(100)-oriented ordered ZnS0.8Te0.2 surface (I-4), 17.4 Å thick; r²SCAN+D3(BJ); electron affinity χ 3.83 eV
LuBiO4 (P2/c), (001) surface, 8.1 Å film; vdW-DF2; electron affinity χ 6.58 eV
ordered Hf0.8Ti0.2S0.2Se1.8 (Cm), 2D form, layer number N = 1; DFT (LDA); electron affinity χ 5.55 eV
(101)-oriented Br2 Cl4 Rb2 Zr1 surface (I4/m), 17.9 Å thick; r²SCAN+rVV10; electron affinity χ 3.32 eV
(100)-oriented melilite-type Be2Y2SiO7 surface, 3.6 Å thick; DFT-HSE06; electron affinity χ 1.83 eV
Al1 Cl1 O1, 2D form; HLE17; electron affinity χ 4.78 eV
KCNS (Pbcm), (010) surface, 9.9 Å film; revTPSS; electron affinity χ 1.56 eV
(010)-oriented Fe2 Nb2 O7 surface (C2/m), 8.1 Å thick; DFT-HSE06 (remark: doubtful: this k-mesh is coarse for a metal); electron affinity χ 3.31 eV